{"formula": "LaMnGe", "sg": "Pmmn, #59", "case": "↑↑ spin arrangement", "xc": "DFT-PBEsol", "net magnetization [Bohr magnetons per atom]": 0.6}
{"formula": "RbCrI3", "sg": "C2/m", "case": "spins ferromagnetic", "xc": "DFT-PBEsol", "net magnetization [Bohr magnetons per atom]": 0.8}
{"formula": "NaTiSe2", "sg": "C2/c, #15", "xc": "LAK", "net magnetization [Bohr magnetons per atom]": 0.2}
{"formula": "Mn2Fe5Ni3", "sg": "P2/m, #10", "xc": "PBEsol+SOC", "remark": "doubtful", "net magnetization [Bohr magnetons per atom]": 0.9}
{"formula": "ReFe2Si3", "sg": "Cmmm, #65", "case": "in the unit cell of MnFe2Si3", "xc": "DFT (LDA)", "net magnetization [Bohr magnetons per atom]": 0.0}
{"formula": "Mn2Fe3Pt2Ni3", "sg": "P4/mmm", "xc": "PBEsol+SOC", "remark": "doubtful", "net magnetization [Bohr magnetons per atom]": 0.5}
{"formula": "RuNi5Cu2", "sg": "P-6m2, #187", "xc": "DFT-PBEsol", "net magnetization [Bohr magnetons per atom]": 0.4}
{"formula": "Fe7Pt", "sg": "Pmmm, #47", "xc": "v2-sregTM", "net magnetization [Bohr magnetons per atom]": 2.3}
{"formula": "Ta2MnSe4", "sg": "C2/m, #12", "case": "↑↑ spin arrangement", "xc": "DFT-HSE06", "net magnetization [Bohr magnetons per atom]": 0.7}
{"formula": "TiCo5As", "sg": "P4/mmm, #123", "xc": "DFT-r2SCAN", "remark": "doubtful", "net magnetization [Bohr magnetons per atom]": 0.6}
{"formula": "UFe4Si4", "sg": "I4/m", "xc": "DFT-PBEsol", "remark": "not the ground state; doubtful", "net magnetization [Bohr magnetons per atom]": 0.2}
{"formula": "Ta2FeCu", "sg": "P4/mmm, #123", "case": "in the unit cell of Hf2FeCu", "xc": "r2SCAN-L", "net magnetization [Bohr magnetons per atom]": 0.3}